With r2SCAN meta-GGA, we obtain for Li3SmHo2S6 (C2/m) a distance to the next valence band of 0.08 eV. With r2SCAN meta-GGA, we obtain for MgCu4P2 (R-3m) a formation energy of -0.21 eV per atom.